DFT results

The (001) surface of ZnGaAlO4 (Imma) (ending in half a plane of Zn over 2 O, from the bulk band edges) was studied in r2SCAN meta-GGA, where its CBM depth below vacuum equals 2.7 eV.
Within HSE06 hybrid DFT, a (110) slab of Ag3In(PO4)2 (C2/m) (terminated by AgO (out of AgPO), with P (out of AgPO) and 2 O beneath, from the bulk band edges) is found to have a CBM depth below vacuum of 4.4 eV.
A (010) slab of YWB4 (yttrium tungsten boride) (Pbam) (B-terminated, with B and Y beneath, from the bulk band edges) was studied in r2SCAN meta-GGA, where its CBM depth below vacuum equals 4.2 eV.
Within r²SCAN+rVV10, a (001) slab of Sr2SnSbAs (P21/m) (SrSb-terminated, with Sn beneath, from the bulk band edges) is found to have a CBM depth below vacuum of 3.0 eV.
A (110) slab of CaTaO2N (Pmc21) (O-terminated, with Ta, O and Ca2ON beneath, from the bulk band edges) was studied in r2SCAN meta-GGA, where its CBM depth below vacuum equals 3.4 eV.
Within r²SCAN+U, a (001) slab of CaFe3O5 (calcium iron oxide) (Cmcm) (O-terminated, with Fe beneath, from the bulk band edges) is found to have a CBM depth below vacuum of 4.0 eV.
Within r2SCAN meta-GGA, a (10-1) slab of La2ScCrS6 (lanthanum scandium chromium sulfide) (P21/c) (S-terminated, with S and S beneath, from the bulk band edges) is found to have a CBM depth below vacuum of 4.4 eV.
Within HSE06 hybrid DFT, a (100) slab of Ag3SnP7 (silver tin phosphide) (P21/m) (Ag2Sn-terminated, with 3 P beneath, from the bulk band edges) is found to have a CBM depth below vacuum of 4.1 eV.